r2SCAN+rVV10 gives RbPaPo$_{3}$ (No. 194) a partial DOS of Pa 6d states at E$_{F}$ per eV and Pa atom of 0.21, a partial DOS of Pa 5f states at E$_{F}$ per eV and Pa atom of 0.50 and a partial DOS of Po 6p states at E$_{F}$ per eV and Po atom of 0.037.

r2SCAN+U predicts that BaLa3Mn4O12 (Pmm2) has a partial DOS of Ba 5d states at E$_{F}$ per eV and Ba atom of 0.002, a partial DOS of La 5d states at E$_{F}$ per eV and La atom of 0.005, a partial DOS of La 4f states at E$_{F}$ per eV and La atom of 0.002, a partial DOS of Mn 3d states at E$_{F}$ per eV and Mn atom of 0.22 and a partial DOS of O 2p states at E$_{F}$ per eV and O atom of 0.058.

DFT (r2SCAN) gives Mg$_{3}$In$_{2}$Sn (No. 65) a partial DOS of In 5s states at E$_{F}$ per eV and In atom of 0.11, a partial DOS of In 5p states at E$_{F}$ per eV and In atom of 0.40, a partial DOS of Sn 5s states at E$_{F}$ per eV and Sn atom of 0.070 and a partial DOS of Sn 5p states at E$_{F}$ per eV and Sn atom of 0.40.

DFT (r2SCAN) gives Zr2Ta2Ru (I4/mmm) a partial DOS of Zr 4d states at E$_{F}$ per eV and Zr atom of 0.80, a partial DOS of Ta 5d states at E$_{F}$ per eV and Ta atom of 1.03 and a partial DOS of Ru 4d states at E$_{F}$ per eV and Ru atom of 0.43.

DFT (r2SCAN) gives ThCd$_{2}$Sn (No. 123) a partial DOS of Th 6d states at E$_{F}$ per eV and Th atom of 0.78, a partial DOS of Th 5f states at E$_{F}$ per eV and Th atom of 0.39, a partial DOS of Cd 4d states at E$_{F}$ per eV and Cd atom of 0.010, a partial DOS of Sn 5s states at E$_{F}$ per eV and Sn atom of 0.028 and a partial DOS of Sn 5p states at E$_{F}$ per eV and Sn atom of 0.34.

DFT (r2SCAN) predicts that Hf2Pt9Sn (P4/mmm) has a partial DOS of Hf 5d states at E$_{F}$ per eV and Hf atom of 0.021, a partial DOS of Pt 5d states at E$_{F}$ per eV and Pt atom of 0.21, a partial DOS of Sn 5s states at E$_{F}$ per eV and Sn atom of 0.013 and a partial DOS of Sn 5p states at E$_{F}$ per eV and Sn atom of 0.17.

DFT (r2SCAN) gives CoNi3Rh3 (P63/m) a partial DOS of Co 3d states at E$_{F}$ per eV and Co atom of 0.77, a partial DOS of Ni 3d states at E$_{F}$ per eV and Ni atom of 1.09 and a partial DOS of Rh 4d states at E$_{F}$ per eV and Rh atom of 0.62.

DFT (r2SCAN) predicts that Mg$_{2}$Rh$_{3}$Ir$_{3}$B$_{4}$ (No. 6) has a partial DOS of Rh 4d states at E$_{F}$ per eV and Rh atom of 0.23, a partial DOS of Ir 5d states at E$_{F}$ per eV and Ir atom of 0.22 and a partial DOS of B 2p states at E$_{F}$ per eV and B atom of 0.080.

DFT (r2SCAN) gives ScWCr4 (F-43m) a partial DOS of Sc 3d states at E$_{F}$ per eV and Sc atom of 0.25, a partial DOS of W 5d states at E$_{F}$ per eV and W atom of 0.31 and a partial DOS of Cr 3d states at E$_{F}$ per eV and Cr atom of 0.60.

DFT (r2SCAN) predicts that MnCoNiZn (F-43m) has a partial DOS of Mn 3d states at E$_{F}$ per eV and Mn atom of 0.54, a partial DOS of Co 3d states at E$_{F}$ per eV and Co atom of 0.83, a partial DOS of Ni 3d states at E$_{F}$ per eV and Ni atom of 0.43 and a partial DOS of Zn 3d states at E$_{F}$ per eV and Zn atom of 0.027.

DFT (r2SCAN) gives YCo$_{2}$RuGa$_{4}$ (No. 166) a partial DOS of Y 4d states at E$_{F}$ per eV and Y atom of 0.62, a partial DOS of Co 3d states at E$_{F}$ per eV and Co atom of 0.72, a partial DOS of Ru 4d states at E$_{F}$ per eV and Ru atom of 0.48, a partial DOS of Ga 4s states at E$_{F}$ per eV and Ga atom of 0.012 and a partial DOS of Ga 4p states at E$_{F}$ per eV and Ga atom of 0.15.

DFT (r2SCAN) predicts that Pd$_{4}$Au$_{5}$ (No. 71) has a partial DOS of Pd 4d states at E$_{F}$ per eV and Pd atom of 0.62 and a partial DOS of Au 5d states at E$_{F}$ per eV and Au atom of 0.10.

DFT (r2SCAN) predicts that Nb$_{4}$Ge$_{2}$CN (No. 164) has a partial DOS of Nb 4d states at E$_{F}$ per eV and Nb atom of 0.52, a partial DOS of Ge 4s states at E$_{F}$ per eV and Ge atom of 0.025, a partial DOS of Ge 4p states at E$_{F}$ per eV and Ge atom of 0.22, a partial DOS of C 2p states at E$_{F}$ per eV and C atom of 0.10 and a partial DOS of N 2p states at E$_{F}$ per eV and N atom of 0.11.

DFT (r2SCAN) gives ScZr$_{9}$In$_{2}$ (No. 123) a partial DOS of Sc 3d states at E$_{F}$ per eV and Sc atom of 0.88, a partial DOS of Zr 4d states at E$_{F}$ per eV and Zr atom of 1.04, a partial DOS of In 5s states at E$_{F}$ per eV and In atom of 0.040 and a partial DOS of In 5p states at E$_{F}$ per eV and In atom of 0.34.

DFT (r2SCAN) gives SrIr$_{4}$In$_{6}$ (No. 121) a partial DOS of Sr 4d states at E$_{F}$ per eV and Sr atom of 0.29, a partial DOS of Ir 5d states at E$_{F}$ per eV and Ir atom of 0.69, a partial DOS of In 5s states at E$_{F}$ per eV and In atom of 0.065 and a partial DOS of In 5p states at E$_{F}$ per eV and In atom of 0.54.

DFT (r2SCAN) gives Ho$_{3}$Os (No. 62) a partial DOS of Ho 5d states at E$_{F}$ per eV and Ho atom of 0.61 and a partial DOS of Os 5d states at E$_{F}$ per eV and Os atom of 0.25.

DFT (r2SCAN) gives Ba$_{2}$MgPt$_{2}$ (No. 71) a partial DOS of Ba 5d states at E$_{F}$ per eV and Ba atom of 0.76 and a partial DOS of Pt 5d states at E$_{F}$ per eV and Pt atom of 0.17.

DFT (r2SCAN) gives SrCu2BSe4 (I-42m) a partial DOS of Sr 4d states at E$_{F}$ per eV and Sr atom of 0.085, a partial DOS of Cu 3d states at E$_{F}$ per eV and Cu atom of 0.69, a partial DOS of B 2p states at E$_{F}$ per eV and B atom of 0.081 and a partial DOS of Se 4p states at E$_{F}$ per eV and Se atom of 0.59.

r2SCAN+rVV10 gives Ag$_{8}$BiTe$_{6}$ (No. 148) a partial DOS of Ag 4d states at E$_{F}$ per eV and Ag atom of 0.12, a partial DOS of Bi 6s states at E$_{F}$ per eV and Bi atom of 0.074, a partial DOS of Bi 6p states at E$_{F}$ per eV and Bi atom of 0.12, a partial DOS of Te 5s states at E$_{F}$ per eV and Te atom of 0.009 and a partial DOS of Te 5p states at E$_{F}$ per eV and Te atom of 0.89.

DFT (r2SCAN) predicts that Ti2NiPt (Pmmn) has a partial DOS of Ti 3d states at E$_{F}$ per eV and Ti atom of 0.48, a partial DOS of Ni 3d states at E$_{F}$ per eV and Ni atom of 0.20 and a partial DOS of Pt 5d states at E$_{F}$ per eV and Pt atom of 0.12.

DFT (r2SCAN) predicts that CaMg$_{6}$Zn$_{6}$ (No. 71) has a partial DOS of Ca 3d states at E$_{F}$ per eV and Ca atom of 0.74 and a partial DOS of Zn 3d states at E$_{F}$ per eV and Zn atom of 0.006.

DFT (r2SCAN) predicts that zirconium tin carbide MAX phase has a partial DOS of Zr 4d states at E$_{F}$ per eV and Zr atom of 0.58, a partial DOS of Sn 5s states at E$_{F}$ per eV and Sn atom of 0.021, a partial DOS of Sn 5p states at E$_{F}$ per eV and Sn atom of 0.23 and a partial DOS of C 2p states at E$_{F}$ per eV and C atom of 0.061.

DFT (r2SCAN) predicts that VFe$_{2}$Pd$_{5}$ (No. 55) has a partial DOS of V 3d states at E$_{F}$ per eV and V atom of 0.99, a partial DOS of Fe 3d states at E$_{F}$ per eV and Fe atom of 0.79 and a partial DOS of Pd 4d states at E$_{F}$ per eV and Pd atom of 0.36.

r2SCAN+rVV10 predicts that LaSn$_{2}$Bi (No. 123) has a partial DOS of La 5d states at E$_{F}$ per eV and La atom of 0.46, a partial DOS of La 4f states at E$_{F}$ per eV and La atom of 0.22, a partial DOS of Sn 5s states at E$_{F}$ per eV and Sn atom of 0.066, a partial DOS of Sn 5p states at E$_{F}$ per eV and Sn atom of 0.48, a partial DOS of Bi 6s states at E$_{F}$ per eV and Bi atom of 0.051 and a partial DOS of Bi 6p states at E$_{F}$ per eV and Bi atom of 0.42.